Simulation summary

- Sb2SeTe2, 2D slab, biaxially strained in plane by -0.5%: PBEsol (remark: doubtful) electron affinity 4.57 eV
- SnSSe, 2D slab, uniaxial strain of +0.75% in the sheet plane, transverse to the shortest primitive vector: r²SCAN (remark: doubtful) electron affinity 5.47 eV